crystal & case & functional & remark & q(E$_F$ = E$_{VBM}$), In$_{0.5}$Ga$_{0.5}$As [e] & stable defect charge state at E$_F$ = E$_C$ of In$_{0.5}$Ga$_{0.5}$As [e] \\
\hline
an O vacancy with added H near the interface of Al2O3 on As-terminated In0.5Ga0.5As(001) & 1.8 Å into the amorphous Al2O3 from interface 1, the upper As-terminated (001) face of In0.5Ga0.5As against Al2O3 & HISS & one site in one model; shallow levels aren't counted & 1 & -1 \\